First-principles data

formula; system; theory; remark; zone-folding-corrected Fermi velocity ratio vF(doped)/vF(undoped band); Bloch spectral weight of the unfolded band at the Fermi level EF [%]; fraction of the band's weight on oxygen at the Fermi surface [%]; contribution of the replaced host atom to the band at the Fermi surface before doping [%]
hexagonal AlN (P63mc) with O substituting for 6.25% of the N atoms (3.0×10²¹ cm⁻³); periodic neutral impurities, r2SCAN lattice of the undoped host, spin-orbit coupling neglected; r2SCAN; not checked against measurements; 0.98; 90; 4.4; 1.2